Computed values

KNaS [P4/nmm] / DFT-r2SCAN / average volume per atom 28.0 Å^3/atom
trigonal TlCdRhF6 [P312] / PET-MAD-S 1.6 (machine-learned potential) / average volume per atom 18.4 Å^3/atom